Computed values

SnGeTe2 [R-3m] was studied in DFT (PBEsol), where its softest optical mode frequency at q = 0 (negative if unstable) equals -45.49 cm^-1.